Computed values

The (0001) surface of BaSr2As2 (P-3m1) was studied in DFT-r2SCAN (remark: on (0001), N next to Sr, H to As and Sr), where its activation barrier Ea for dissociative adsorption of NH3(g) calculated with the r2SCAN functional equals 0.13 eV, its dissociation barrier of adsorbed NH3 (r2SCAN) equals 0.75 eV and its r2SCAN TS energy for NH3 dissociation relative to the gas-phase molecule and clean surface equals 0.13 eV.
Within DFT-HSE06, cupric ferrite (CuFe2O4) (P4122) is found to have a computed smallest direct band-gap energy Eg,dir of 3.13 eV.
Within DFT-HSE06, LiZnGeVN4 (I-4) is found to have a computed E_gap of 2.69 eV.
The (001) facet of Lu6Y6Ni2CuGa3Ge6 (P21/m) was studied in RPBE (remark: on (001), next to Cu and Y), where its activation barrier Ea for N2(ads) dissociation calculated with the RPBE functional equals 1.08 eV and its RPBE energy of the N2 dissociation transition state relative to the gas-phase molecule and clean surface equals -0.24 eV.
The (021) surface of Mg2InAl3Te4Se4 (P2) was studied in r²SCAN+rVV10 (remark: may be polar), where its surface energy σ equals 0.63 J/m².
CoGa2Al (Cmmm) was studied in DFT-r2SCAN, where its theoretical density equals 6.03 g/cc, its energy relative to competing phases equals 63 meV atom⁻¹, its E_coh per atom equals 3.71 eV/atom and its N(EF) equals 0.38 per eV per atom.
InAs3O6 (P-1) was studied in DFT-r2SCAN, where its compression modulus equals 13 GPa.
Zr26Ni27Sn27 (F-43m) was studied in DFT-r2SCAN (remark: the magnetic order is undecided), where its net magnetic moment μ equals 0.00 μB/atom.
Within DFT-r2SCAN, MgBeS2 (Pna21) is found to have a shear modulus of elasticity of 35 GPa and an elastic modulus of 92 GPa.
Within DFT-r2SCAN, Ti3Ni (Pm-3n) is found to have a theoretical density of 5.62 g/cc, an energy relative to competing phases of 31 meV atom⁻¹, an E_coh per atom of 4.86 eV/atom and a N(EF) of 0.88 per eV per atom.
Within DFT-r2SCAN, CsIr10Zn4Al4As2 (P4/mmm) is found to have a compression modulus of 103 GPa.
Within DFT-r2SCAN, MnAg3Sn4 (P-3m1) is found to have a shear modulus of elasticity of 17 GPa and an elastic modulus of 47 GPa.
Within DFT-r2SCAN, Ta8N13 (Amm2) is found to have a theoretical density of 10.01 g/cc, an energy relative to competing phases of 37 meV atom⁻¹, an E_coh per atom of 7.24 eV/atom and a N(EF) of 0.25 per eV per atom.
CoRuAu2Al3 (Cmcm) (no spin) was studied in DFT-r2SCAN, where its theoretical density equals 10.79 g/cc and its E_coh per atom equals 4.59 eV/atom.
Within DFT-r2SCAN, LiSc2C (P3m1) (remark: the magnetic order is undecided) is found to have a net magnetic moment μ of 0.21 μB/atom.
Within a fit to the RPA's screening (on r²SCAN's bands), zinc germanium diphosphide (ZnGeP2) (P-4m2) is found to have a range-separation parameter of 1.27 Å⁻¹.
Si33C31 (Pm) was studied in DD-r²SCANH, where its computed E_gap equals 2.33 eV.
Within DFT-r2SCAN, the (0001) surface of Zr5Tl6C4 (P-3m1) is found to have a surface energy σ of 0.20 J/m².
Li2CoO3 (C2/m) was studied in r²SCANh, where its net magnetic moment μ equals 0.00 μB/atom.
CeGdSb2 (R-3m) was studied in DFT-r2SCAN, where its heat of formation equals -1.38 eV/atom.
ScWMo2 (P4/nmm) was studied in DFT-r2SCAN, where its heat of formation equals 0.01 eV/atom.
KPd5Ge3 (Cmcm) was studied in DFT-r2SCAN, where its average volume per atom equals 18.6 Å3/atom.
Within DFT-r2SCAN, ScIn3O6 (R3) is found to have an average volume per atom of 12.5 Å3/atom.
Within r²SCAN+rVV10, the (10-12) facet of Lu2ZrN2 (P-3m1) is found to have a work function Φ of 2.90 eV.